Q: What does GGA-PBEsol give for a 2D sheet of HfZrN2Br2 (in-plane uniaxial ε = +1.5%, ⊥ shortest lattice translation)?
A: The electron affinity is 4.5 eV.

Q: What does GGA-PBE give for a sheet of TaSnS2Se2?
A: The lattice constant a is 3.598 Å, the lattice constant b is 6.724 Å, the mean distance to the nearest neighbour is 2.568 Å and the height between the outermost atoms is 3.217 Å.

Task: estimate the GGA-PBEsol result for Sr2ZrTiO6 (Pmm2) (at 8 GPa) (remark: doubtful).
Answer: hole mass (harmonic mean over directions) 1.331 m_e

Q: What does GGA-PBE give for δ-TiH2 (Fm-3m) (at 3 GPa)?
A: The lattice constant a is 4.392 Å, the density is 3.910 g/cm³, the mean distance to the nearest neighbour is 1.902 Å, the shortest distance from Ti to its first shell of neighbours is 1.902 Å, the longest distance from Ti to its first shell of neighbours is 1.902 Å and the change in volume is -2.030 %.
As measured, TiH2 (fcc, Fm-3m) at ambient pressure has a = 4.44 Å and a density of 3.738 g/cm³ (X-ray density).

Task: estimate the GGA-PBEsol result for CuInSn (#8).
Answer: energy of formation 0.1 eV per atom

Q: What does HSE06@PBE give for spinel ZnGa2O4 (uniaxial strain ∥ [111]: +1%)?
A: The computed smallest direct gap is 4.392 eV.

Q: What does GGA-PBEsol give for BaCaTi2O6 (#123) ([110]–[001] shear strain: +6.75%)?
A: The hole mass (harmonic mean over directions) is 1.145 m_e, the energy relative to the unstrained cell is 16.34 meV/atom and the shear stress is 6.610 GPa.

Task: estimate the GGA-PBEsol result for Ge2SSe (#166).
Answer: volume 20 Å³ per atom